First-principles data

compound  symmetry  theory  near-Fermi-level density of states (DOS, window half-width ≈ 0.2 eV) [states/eV per atom]
TiWRuC  P-6m2  WC  0.529